When cotunnite-type calcium dihydride is calculated with r2SCAN, the Θ<sub>D</sub> (elastic) is 611.6 K. When ScZr<sub>2</sub>Al in P4/mmm is calculated with BEEF-vdW, the Θ<sub>D</sub> (elastic) is 331.1 K. We ran PBEsol on MoCu<sub>2</sub>Al in P4/mmm and found that its Θ<sub>D</sub> (elastic) is 461.0 K. We ran HSEsol on Al<sub>6</sub>TeO<sub>12</sub> in R-3 and found that its Θ<sub>D</sub> (elastic) is 837.4 K. When Lu<sub>2</sub>SnSe in R-3m is calculated with r2SCAN, the Θ<sub>D</sub> (elastic) is 226.1 K. We ran PET-OMat-S (machine-learned potential) on B<sub>2</sub>NP in Pmn2<sub>1</sub> and found that its Θ<sub>D</sub> (elastic) is 1240 K. We ran PBEsol on Ag<sub>5</sub>Pt in Cmmm and found that its Θ<sub>D</sub> (elastic) is 242.2 K. We ran r2SCAN on In2GaAlP4 in P-4m2 and found that its Θ<sub>D</sub> (elastic) is 378.1 K. When Ni<sub>2</sub>AgZn in P4/mmm is calculated with HSE03, the Θ<sub>D</sub> (elastic) is 334.6 K. When TiTa2Si6 in C222 is calculated with PBEsol, the Θ<sub>D</sub> (elastic) is 596.8 K. When Sr2N2F in C2/c is calculated with PBEsol, the Θ<sub>D</sub> (elastic) is 328.0 K. We ran PBEsol on Ti<sub>2</sub>Pt<sub>2</sub>GeSn in R3m and found that its Θ<sub>D</sub> (elastic) is 312.5 K.